DFT results

TASK gives the H interstitial near the SiO2/4H-SiC(11-20) interface (1.8 Å into the amorphous SiO2 from interface 1, bonded to 1 O at charge +1, bonded to 1 O at charge -1) (remark: one site in one model; its rebonding leaves an atom further out short of a bond; the defect moves or rebonds away from this site; the H stays a proton, with its electrons on the stack's own atoms; its depth differs with its charge; the same calculation in HSE06 missed its lab check) an E_t − E_v (+1/-1), 4H-SiC of 1.38 eV.